{"formula": "Pb2Y2O7", "sg": "Fd-3m", "xc": "r2SCAN", "energy above hull [meV/atom]": 0.0, "cohesive energy [eV/atom]": 5.39, "density [g/cm³]": 7.71, "formation energy with spin-orbit coupling [eV/atom]": -2.276}
{"formula": "Mg4IrAu2", "sg": "R-3m", "xc": "r2SCAN", "electrons per atom (filled shells, Ir 5d)": 8.8, "band centre from the Fermi level (filled shells, Ir 5d) [eV]": -1.93, "electrons per atom (filled shells, Au 5d)": 9.8, "band centre from the Fermi level (filled shells, Au 5d) [eV]": -5.08}
{"formula": "Nb2Co3Pt4", "sg": "C2/m", "xc": "r2SCAN", "magnetisation [T]": 0.49, "spin polarisation at Fermi level [%]": -22}
{"formula": "RhIrBi6", "sg": "P-1", "xc": "r2SCAN+rVV10", "nearest neighbours (Rh–Bi) [Å]": 2.70, "nearest neighbours (Ir–Bi) [Å]": 2.73}
{"formula": "K3Os(SO2)(CN)4·H2O", "sg": "P-1", "case": "189Os Mössbauer spectrum", "xc": "r2SCAN+rVV10", "isomer shift against a source of ¹⁸⁹Ir (Os) [mm/s]": 0.30}
{"formula": "Cu3CoF8", "sg": "P1", "xc": "r2SCAN+U", "electrons per atom (filled shells, Cu 3d)": 9.1, "band centre from the valence band top (filled shells, Cu 3d) [eV]": -3.82, "electrons per atom (filled shells, Co 3d)": 7.1, "band centre from the valence band top (filled shells, Co 3d) [eV]": -2.09, "electrons per atom (filled shells, F 2p)": 5.7, "band centre from the valence band top (filled shells, F 2p) [eV]": -4.02}
{"formula": "Ca3Pd8Ag", "sg": "R3m", "xc": "r2SCAN", "states at the Fermi level per eV per atom of its element (Ca 3d)": 0.16, "states at the Fermi level per eV per atom of its element (Pd 4d)": 0.57, "states at the Fermi level per eV per atom of its element (Ag 4d)": 0.019}
{"formula": "C26H16F8P2", "sg": "P-1", "xc": "r2SCAN+rVV10", "formation energy [eV/atom]": -0.3}
{"formula": "InAs3", "sg": "R-3m", "xc": "r2SCAN", "computed band gap [eV]": 0.0}
{"formula": "TiVW", "sg": "P4/nmm", "xc": "r2SCAN", "mean Bader basin volume (Ti) [Å³]": 12.4, "mean Bader basin volume (V) [Å³]": 11.5, "mean Bader basin volume (W) [Å³]": 22.2}
{"formula": "BaAg2GeSe2S2", "sg": "C2", "xc": "r2SCAN + SOC", "valence spin splitting [meV]": 0.00, "conduction spin splitting [meV]": 0.00, "conduction spin splitting coefficient α [eV Å]": 0.10}
{"formula": "YCuPb", "sg": "P63mc", "xc": "r2SCAN", "bulk modulus [GPa]": 77}